crystal	space group	method	lowest zone-center optical phonon frequency (negative if imaginary) [1/cm]
CuNi₂Ru	P-6m2, No. 187	PET-OMat-S (machine-learned potential)	93.67